DFT results

| compound | space group | system | theory | remark | result |
|---|---|---|---|---|---|
| bare silicon (001) wafer surface, 2×1 reconstructed | - | reaction GeH3CH3(g) → GeH2CH3* + H* (dissociative adsorption) at the two atoms of one dimer (bare Si and bare Si), 2.36 nm² slab cell | r2SCAN+rVV10 | - | change in activation energy on including ZPE, with the adsorbed state as the initial state -0.02 eV; ZPE(TS) − ZPE(separated reactants) 0.00 eV; ΔE_ZPE of adsorption, prior to reaction 0.02 eV; ZPE(product) − ZPE(separated reactants) 0.05 eV |
| hexafluorobutadiene adsorbed on α-cristobalite SiO2(101) with 2.4 OSiMe3 and 2.4 OH per nm² | - | coverage 0.61 per nm², intact | ωB97M-V//r2SCAN+rVV10 | not checked against measurements; one of several forms of this termination; at best metastable, as a reacted form is lower in r2SCAN+rVV10 | E_ads (negative for stable adsorption) -0.53 eV |
| Hf0.5Zr0.5O2 in the tetragonal P42/nmc phase with 9.38% aluminum and 9.38% phosphorus substitution on the cation sublattice | - | unstressed, disorder represented by a single Hf13Zr13Al3P3O64 quasirandom cell | r2SCAN+rVV10 | the tetragonal cell is distorted, and is tetragonal only on average | average QTAIM atomic charge of Al 2.60 e; average QTAIM atomic charge of Hf 2.73 e; average QTAIM atomic charge of Zr 2.69 e; average QTAIM atomic charge of P 3.88 e; average QTAIM atomic charge of O -1.41 e |
| gas-phase dissociative electron attachment e⁻ + Cu(NH2)(acac) → Cu(acac)⁻ + NH2 | - | acac: acetylacetonato | ωB97M-V//ωB97X-D3(BJ) | not checked against measurements; the double hybrid and the other functionals disagree | 0 K thermochemical threshold energy 2.05 eV |
| amorphous SiN:H containing 20 at.% hydrogen (modeled as Si44N62H26) | - | one triplet O2 molecule, static geometry at the minimum-energy site of one simulation cell, centre 2.55 Å from the closest atom of the guest-free glass, closest contact O···H = 2.61 Å | r2SCAN+rVV10 | the glass is a bond-switching model; the search can miss sites where the gas takes an electron or reacts | highest harmonic eigenfrequency of the guest with the glass immobilised 1620 cm^-1; 2nd highest harmonic eigenfrequency of the guest with the glass immobilised 90 cm^-1; 3rd largest harmonic wavenumber of the guest species with the host immobilized 70 cm^-1; 4th highest guest harmonic frequency in the frozen-host approximation 50 cm^-1; 5th highest guest harmonic frequency in the frozen-host approximation 40 cm^-1 |
| monoclinic Hf0.5Zr0.5O2, space group P21/c, doped with beryllium (9.38% of cation sites) and containing 4.69% compensating oxygen vacancies | - | unstressed, disorder represented by a single Zr15Hf14Be3O61 quasirandom cell | HSE06 | not checked against measurements | computed bandgap (counting any defect levels) 5.2 eV |
| CoCl* -> Co* + Cl* on Co/Si-terminated CoSi (100) | - | - | r2SCAN+rVV10//rev-vdW-DF2 | the same calculation in rev-vdW-DF2 missed its lab check; the energy of spin polarization is rev-vdW-DF2's; the slab's lower magnetic state isn't used | barrier height from the adsorbed reactant to the transition state 0.92 eV |
| gas-phase reaction [GaMe2(OiPr)]2 → 2 GaMe2(OiPr) | - | - | a collision-limit estimate on CCSD(T)//PBE0-D3(BJ) | not checked against measurements | log₁₀ of the upper-bound high-pressure-limit rate coefficient in s⁻¹ at 200 °C -0.7; log₁₀ of the upper-bound high-pressure-limit rate coefficient in s⁻¹ at 300 °C 3.0; log₁₀ of the upper-bound high-pressure-limit rate coefficient in s⁻¹ at 400 °C 5.6 |
| LiSnS2 | R-3m | r2SCAN structure | PBEsol | the lattice has imaginary phonons at 295 K in one or more functionals | ballistic-limit conductance per cross-sectional area, current crossing the (0001) plane 0.356 ×10¹⁵ S/m²; ballistic-limit conductance per cross-sectional area, current crossing the (10-10) plane 0.397 ×10¹⁵ S/m²; ballistic-limit conductance per cross-sectional area, current crossing the (11-20) plane 0.395 ×10¹⁵ S/m²; ballistic-limit conductance per cross-sectional area, current crossing the (10-11) plane 0.390 ×10¹⁵ S/m² |
| α-germanium(II) telluride | - | substitutional zinc on the germanium site, under the most favourable growth conditions for the dopant, Δμ_Zn = -1.07 eV and Δμ_Ge = -0.08 eV relative to the elemental phases | r2SCAN+rVV10 with HSE06 band edges | not checked against measurements | formation energy E_f of the defect with charge 0 for a Fermi level at the top of the valence band 0.60 eV; defect formation energy with EF halfway between the VBM and CBM 0.60 eV |
| initially clean MgO(100) with 5.7 adsorbed HF molecules per nm² | - | lateral cell area of 1.41 nm² | r2SCAN+rVV10 | a rebuilt layer, which a real surface needn't reach | pre-modification mean Bader charge of surface Mg that becomes bonded to 1 added F 1.74 e; Q_Bader (mean, after modification) of surface Mg bonded to 1 added F 1.75 e; initial mean bond distance to back-bonded O neighbours, intact bonds, for surface Mg that takes up 1 added F 2.100 Å; mean Mg–O back-bond length after modification, intact back bonds of surface Mg bonded to 1 added F 2.101 Å |
| gas-phase reaction GaH3(OH2) → GaH3 + H2O | - | - | r2SCAN-D4//PBE0-D3(BJ) | this method missed its lab check | bond dissociation enthalpy at 298 K 53.3 kJ/mol |
| the gas-phase dissociation Mo(NtBu)F2⁺ → MoF2 + NtBu⁺ (rearranged) | - | - | ωB97M-V//ωB97X-D3(BJ) | not checked against measurements | D(0 K) 2.85 eV |
| the reaction MoO2Br2(g) + 2/9 (CH3)3CNH2(g) → Mo(s) + 8/9 CO2(g) + 1/9 N2(g) + 2 HBr(g) + 2/9 H2O(g) | - | - | RPBE//rev-vdW-DF2 | this method missed its lab check, putting depositions too far uphill | reaction energy without zero-point or thermal corrections 2.11 eV; reaction free energy ΔG(T = 200 °C, pi = 1 bar for each gas) 0.68 eV; reaction free energy ΔG(T = 300 °C, pi = 1 bar for each gas) 0.43 eV; reaction free energy ΔG(T = 400 °C, pi = 1 bar for each gas) 0.18 eV |
| K adatom defect in free-standing monolayer h-BN | - | - | HSE06 | the electrons may not be bound; lacks dispersion, which matters here; not checked against measurements | binding energy of the free neutral atom to the sheet (positive if bound) 0.01 eV |
| gaseous Ru(CO)4(thf) | - | name: tetracarbonyl(tetrahydrofuran)ruthenium | ωB97M-V//ωB97X-D3(BJ) | - | C 2p contribution to the orbital occupied by the extra electron in the fragmented anion 43 %; Ru 4d contribution to the orbital occupied by the extra electron in the fragmented anion 19 %; O 2p contribution to the orbital occupied by the extra electron in the fragmented anion 19 %; C 2s contribution to the orbital occupied by the extra electron in the fragmented anion 9 %; fraction of the fragmented anion's excess-electron orbital lying outside the occupied free-atom shells 8 %; rms radius of the added electron's orbital after fragmentation of the anion 2.1 Å |